{"compound": "hexagonal Au1 In1 Pr1", "space_group": "P-62m, No. 189", "method": "DFT-r2SCAN", "Tc (μ* = 0.10, no 4f moments) [K]": 0.19, "Tc (μ* = 0.16, no 4f moments) [K]": 0.00}
{"compound": "DyPtAs", "space_group": "P63/mmc", "method": "DFT-r2SCAN", "Tc (μ* = 0.10, no 4f moments) [K]": 0.00, "Tc (μ* = 0.16, no 4f moments) [K]": 0.00}
{"compound": "CsCl-type TmCd", "method": "DFT-r2SCAN", "Tc (μ* = 0.10, no 4f moments) [K]": 0.13, "Tc (μ* = 0.16, no 4f moments) [K]": 0.00}
{"compound": "hexagonal Cu1 Dy1 Ge1", "space_group": "P6_3mc, No. 186", "method": "DFT-r2SCAN", "Tc (μ* = 0.10, no 4f moments) [K]": 0.00, "Tc (μ* = 0.16, no 4f moments) [K]": 0.00}
{"compound": "tetragonal B2 C2 Pr1", "space_group": "P4/mbm, No. 127", "method": "DFT-r2SCAN", "Tc (μ* = 0.10, no 4f moments) [K]": 2.1, "Tc (μ* = 0.16, no 4f moments) [K]": 0.38}
{"compound": "tetragonal Ge3 Pr1 Rh1", "space_group": "I4mm, No. 107", "method": "DFT-r2SCAN", "Tc (μ* = 0.10, no 4f moments) [K]": 0.88, "Tc (μ* = 0.16, no 4f moments) [K]": 0.16}
{"compound": "orthorhombic Nd1 Rh1 Si2", "space_group": "Cmcm, No. 63", "method": "DFT-r2SCAN", "Tc (μ* = 0.10, no 4f moments) [K]": 5.3, "Tc (μ* = 0.16, no 4f moments) [K]": 2.6}
{"compound": "cubic Cd1 Er1 Ni4", "space_group": "F-43m, No. 216", "method": "DFT-r2SCAN", "Tc (μ* = 0.10, no 4f moments) [K]": 0.00, "Tc (μ* = 0.16, no 4f moments) [K]": 0.00}
{"compound": "tetragonal Ho2 Pb1 Pd2", "space_group": "P4/mbm, No. 127", "method": "DFT-r2SCAN", "Tc (μ* = 0.10, no 4f moments) [K]": 0.37, "Tc (μ* = 0.16, no 4f moments) [K]": 0.00}
{"compound": "PrZn3", "space_group": "Pnma", "method": "DFT-r2SCAN", "Tc (μ* = 0.10, no 4f moments) [K]": 5.4, "Tc (μ* = 0.16, no 4f moments) [K]": 3.2}
{"compound": "orthorhombic neodymium diantimonide", "space_group": "Cmce, No. 64", "method": "DFT-r2SCAN", "Tc (μ* = 0.10, no 4f moments) [K]": 0.14, "Tc (μ* = 0.16, no 4f moments) [K]": 0.00}
{"compound": "tetragonal Cd1 Er2 Ge2", "space_group": "P4/mbm, No. 127", "method": "DFT-r2SCAN", "Tc (μ* = 0.10, no 4f moments) [K]": 0.00, "Tc (μ* = 0.16, no 4f moments) [K]": 0.00}